Computed values

r2SCAN + T-matrix and Boltzmann transport gives a Cu dopant on a Zn site in B4 zinc monoxide (1 × 10^20 defects per cm^3, each with charge +1 and 2 unpaired electrons, no phonon scattering by free carriers) (remark: this method missed its lab check on dopants that give free carriers; the defect's scattering is probably a little low; leaves out scattering by the defect's spin or reorientation; the change in the bonds probably reaches beyond the atoms calculated; sensitive to a small gap between the defect's levels) a mean phonon-defect scattering rate (1.5 THz) of 3.0 ns⁻¹, a mean phonon-defect scattering rate (2 THz) of 11 ns⁻¹, a mean phonon-defect scattering rate (3 THz) of 26 ns⁻¹ and a mean phonon-defect scattering rate (4 THz) of 20 ns⁻¹.
transition-state theory on r2SCAN+rVV10 predicts that the etch step (*O)Si(CH3)3 + HF(g) + MeOH(g) → (*O)SiF(CH3)2 + CH3OH(g) + CH4(g) (HF replacing CH3, with MeOH as the proton's relay) on (101) surface of α-cristobalite SiO₂ bearing 2.4 trimethylsiloxy and 2.4 OH groups per nm² (simulation cell with a 1.63 nm² cross-section parallel to the surface) (remark: this method missed its lab check on barriers) has a log10 of the rate constant of crossing the barrier in s⁻¹ (from the adsorbed state, 25 °C) of -23.8, a log10 of the rate constant of crossing the barrier in s⁻¹ (from the adsorbed state, 250 °C) of -8.4 and a log10 of the rate constant of crossing the barrier in s⁻¹ (from the adsorbed state, 600 °C) of -0.2.